Simulation summary

Crystal & Space group & Theory & Shear modulus [GPa] & Young's modulus of elasticity [GPa] \\
\hline
TaCr$_2$C$_2$As & P6$_3$/mmc & r2SCAN & 123 & 308 \\
MnGa$_3$ & P4$_2$/mnm & r2SCAN & 58 & 140 \\
Ca$_3$AgSi$_3$ & C2/m & r2SCAN & 43 & 103 \\
Ti2AlB6 & P6/mmm & r2SCAN & 191 & 450 \\
BiO(IO$_3$) (bismuth oxyiodate) & Pca2$_1$ & r2SCAN+D4 & 36 & 91 \\
Pt$_3$Sn & I4/mmm & r2SCAN & 35 & 100 \\
VMo$_6$S$_8$ & P1 & r2SCAN & 39 & 101 \\
Ta$_2$NbAu$_4$ & I4/mmm & r2SCAN & 62 & 167 \\